DFT-r2SCAN run on cobalt(II) selenide (space group P6₃/mmc), -3.6% [0001] uniaxial strain, lateral dimensions fixed finished: density of states N(E) averaged over approximately E_F ± 0.2 eV = 0.775 states/eV per atom, strain energy = 11.88 meV atom⁻¹, uniaxial stress (tension positive) = -7.787 GPa
DFT-PBE run on ZrNbO4 (space group P-4m2) finished: density of states N(E) averaged over approximately E_F ± 0.2 eV = 0.644 states/eV per atom
DFT-PBEsol run on PdAg₃Cu₂Sn₂ (space group Pm), +0.5% (100) biaxial strain finished: density of states N(E) averaged over approximately E_F ± 0.2 eV = 0.317 states/eV per atom, strain energy = 0.319 meV atom⁻¹, mean biaxial stress (tension positive) = 0.749 GPa
PW91 run on NiAuSn2 (space group P-3m1) finished: density of states N(E) averaged over approximately E_F ± 0.2 eV = 0.474 states/eV per atom, average Fermi velocity = 7.121 10⁵ m/s
DFT-PBEsol run on ZrSeTe, sheet, +2% uniaxial strain in its plane, at right angles to a shortest lattice vector finished: density of states N(E) averaged over approximately E_F ± 0.2 eV = 0.246 states/eV per atom, strain energy = 1.696 meV atom⁻¹, uniaxial stress (tension positive) = 0.922 N/m
DFT-PBE run on TaNbSe5 (space group Amm2) finished: density of states N(E) averaged over approximately E_F ± 0.2 eV = 0.624 states/eV per atom
DFT-PBE run on PbCaNbSnO6 (space group F-43m) finished: density of states N(E) averaged over approximately E_F ± 0.2 eV = 0.508 states/eV per atom
PBE+D3(BJ) run on TaWSe₄ (space group P-6m2), uniaxially strained by -2% along [11-20] finished: density of states N(E) averaged over approximately E_F ± 0.2 eV = 0.440 states/eV per atom, strain energy = 4.561 meV atom⁻¹, uniaxial stress (tension positive) = -3.549 GPa
DFT-PBE run on NbTi₃Si₂Ge₂ (space group Pmmm), 5 GPa finished: density of states N(E) averaged over approximately E_F ± 0.2 eV = 0.588 states/eV per atom
DFT-PBE run on PtPd (space group I4₁/amd), +1.2% [001]/[110] shear strain finished: density of states N(E) averaged over approximately E_F ± 0.2 eV = 2.001 states/eV per atom, average Fermi velocity = 2.627 10⁵ m/s, strain energy = 0.464 meV atom⁻¹, shear stress τ = 0.855 GPa
DFT-PBE run on AuZn₃B (space group P6/mmm), 6 GPa finished: density of states N(E) averaged over approximately E_F ± 0.2 eV = 0.176 states/eV per atom
DFT-PBE run on PtCoOSe (space group R3m), uniaxially strained by +0.75% along [1-100] (remark: doubtful) finished: density of states N(E) averaged over approximately E_F ± 0.2 eV = 0.436 states/eV per atom